Calculated properties

monoclinic Cs$_{2}$RbKCd$_{4}$P$_{4}$ [C2/m, no. 12], -2% biaxial strain parallel to (010); DFT-HSE06; calculated E$_{gap}$ 1.02 eV
trigonal IrNiCu$_{9}$Al [P3m1, no. 156]; PET-OMat-S (machine-learned potential); E$_{f}$ 0.01 eV/atom